First-principles data

CsCNS, (100) film, about 8 Å thick, with O for the outermost S by HSE06@PBE => ionization energy 6.07 eV
ordered Cd0.5Zn0.5Te (R3m) by hybrid DFT (HSE06) => calculated widest DOS gap near the Fermi level E_F 1.448 eV, calculated gap between the highest occupied and lowest unoccupied levels 1.448 eV
K2PdC2 (P-3m1), neutral C_i center, supercell size: 30 atoms by DFT (r2SCAN) => largest atomic shift in the host crystal 1.572 Å
ordered Cd0.5Mg0.25Zn0.25Te (I-4), Cu_Cd center (site 2 of 2), substituted fraction x = 1/8 by DFT (PBE) => substitutional energy 1.44 eV
SiP, neutral Si-on-P antisite (site 1 of 3) in a sheet, 36-atom cell by HSE06@PBE => calculated gap between the highest occupied and lowest unoccupied levels 1.339 eV, total spin moment per cell 1 Bohr magnetons, maximum local spin moment 0.234 Bohr magnetons
ordered Al0.5In0.5GaO3 (R3) by DFT (PBEsol) => arithmetic mean of the Voigt and Reuss shear moduli 89.72 GPa, E_Hill 234.9 GPa, ω_max(Γ) of the simulation cell 662.8 cm^-1, mixing enthalpy with respect to R3c InGaO3 and R3c AlGaO3 20.34 meV/atom, Poisson's ratio (Voigt–Reuss–Hill average) 0.309, longitudinal wave velocity of the polycrystalline aggregate 7.246 km/s
In5P4As (R3m), (11-20) surface, 4.2 Å film by DFT (r2SCAN) => electron affinity χ 3.50 eV
Co10AgPd3 (Pm) by EAM (force field) => incompressibility 173 GPa
disilicon carbide (Si2C) (Fd-3m), (0 0 1) surface, 4.0 Å slab by non-SCC DFTB (tight binding) => E_surf 0.53 J/m^2
ordered ZnSe0.2Te0.8 (I-4) by DFT (PBE) (remark: doubtful: it includes the strain energy of another functional's geometry) => heat of formation -0.50 eV per atom
SrHfRu4Si4 (C2/m), (010) surface, 6.2 Å film by DFT (PBEsol) => WF 4.26 eV
Na2Zn2O3 (P43212), N_O center (4-fold site), substituted fraction x = 1/12 by PBEsol+D3(BJ) (remark: doubtful: differences from other cells or methods may come from unequal k-meshes, smearings or other settings) => maximum local spin moment 0.779 Bohr magnetons
ordered K2NaAlAs0.5P1.5 (Cm) by DFT (PBE) (remark: doubtful) => hole effective mass m_h* harmonically averaged over directions 2.677 m_0
InGa3Se2S2 (P3m1), neutral Se vacancy (site 1 of 2), 32-atom cell, from the pure elements by PBE+D3(BJ) => formation enthalpy 2.77 eV
Ga6Te2SeS3, 2D slab by DFT (LDA) => electron affinity χ 4.11 eV
ordered CsCd0.5Hg0.5Cl3 (Fm-3m) by RPBE (remark: doubtful) => hole effective mass m_h* harmonically averaged over directions 0.637 m_0